* Cd-Mg-Sn compound CdMg2Sn (#216): PET-OMat-S (machine-learned potential) (remark: without LO-TO splitting) highest-frequency Γ mode without LO–TO splitting 182 cm⁻¹
* ordered In0.5Al0.5As0.5Sb0.5 (#25): PBE+D4 cell volume per atom 29 Å^3/atom
* ScYN2 (scandium yttrium nitride) (#123): PBEsol (remark: doubtful) C44 140.5 GPa, Voigt-Reuss-Hill Poisson ratio ν_VRH 0.199, longitudinal wave velocity of the polycrystalline aggregate 8.448 km s⁻¹, S-wave velocity of the polycrystalline material 5.182 km s⁻¹, θD from the mean sound velocity 727.1 K
* CsCl-type ZnLa: PBEsol electronic density of states near the Fermi level (within about 0.2 eV) 1.007 states/eV per atom, Fermi-surface average of vF 4.403 10⁵ m/s, GH 26.85 GPa, isotropic Young's modulus in the Voigt–Reuss–Hill (VRH) scheme 68.87 GPa, C11 72.76 GPa, C12 42.79 GPa